Simulation summary

SrCaMgAsSb (space group Cmc21) | HSE06 | E_form: -1.14 eV atom⁻¹
ScGa4AlAs6 (space group P3m1) | r²SCAN+rVV10+SOC | E_form: -0.55 eV atom⁻¹
Ti2C (space group P-31m) | PBEsol | E_form: -0.65 eV atom⁻¹
Mg2Hg2Se3Te (space group R3m) | revTPSS (remark: doubtful: it includes the strain energy of another functional's geometry) | E_form: -0.63 eV atom⁻¹